Calculated properties

a-HfO2 with OH coverage of 6.7 nm⁻², N atom (bonded to 2 C and Zr, and to Hf of the surface) of intact adsorbed Zr(NMe2)4, coverage 0.84 per nm² | PBEsol ΔSCF on r2SCAN+rVV10 geometries (remark: not checked against measurements; one small patch, and a learned potential made the glass; at best metastable, as a reacted form is lower; a bond of the surface opens) | core-level shift (CLS) of N 1s relative to N with 2 C and one Zr as bonded neighbours in the isolated Zr(NMe2)4 molecule -0.08 eV